| compound | symmetry | method | min. optical phonon freq. at Γ (imag. as negative) [cm-1] |
|---|---|---|---|
| HfTiZn2 | Fm-3m | PET-OMAD-S (machine-learned potential) | 172.5 |